When HfZrO4 in I41/a (+1% biaxial strain in the (001) plane) is calculated with HSE06@PBE, the theoretical band gap E_g is 6.10 eV.

When triclinic GaB₄As₃PSb in P1, #1 (at 3 GPa) is calculated with r²SCAN, the theoretical band gap E_g is 1.08 eV.

We ran r2SCAN+rVV10 on monoclinic C₂H₂Cl₄ in P2₁/c, #14 (at 1.5 GPa) and found that its theoretical band gap E_g is 5.25 eV.

We ran HSEsol on monoclinic Pb₄CdSe₂Te₃ in C2/m, #12 (at 1.5 GPa) and found that its theoretical band gap E_g is 0.67 eV.